According to PET-OMat-S (machine-learned potential), CdCa₂SeO₆ [#148] has a Hill shear modulus of 41.66 GPa, a VRH Young's modulus of 111.2 GPa, a ν (Hill average) of 0.335, an aggregate compressional wave velocity V_P of 5.883 km/s, a polycrystalline transverse sound velocity of 2.932 km/s and a θ_D from elastic constants of 420.9 K. According to MACE-MPA-0 (machine-learned potential), ordered Na₀.₅Li₀.₅BeP [#164] has a Hill shear modulus of 39.94 GPa, a VRH Young's modulus of 97.93 GPa, an elastic modulus C11 of 188.9 GPa, an elastic modulus C12 of 48.24 GPa, an elastic modulus C13 of 23.56 GPa and an elastic modulus C33 of 59.12 GPa. At the DFT (PBEsol) level, Li2Cd2PSb [R3m] shows a Hill shear modulus of 28.69 GPa, a VRH Young's modulus of 72.16 GPa, an elastic modulus C11 of 86.78 GPa, an elastic modulus C12 of 32.65 GPa, an elastic modulus C13 of 27.36 GPa and an elastic modulus C33 of 98.84 GPa. At the PET-OMAD-S (machine-learned potential) level, TiTaInC [P-6m2] shows a Hill shear modulus of 92.22 GPa, a VRH Young's modulus of 228.4 GPa, an elastic modulus C11 of 265.7 GPa, an elastic modulus C12 of 71.59 GPa, an elastic modulus C13 of 94.18 GPa and an elastic modulus C33 of 259.3 GPa.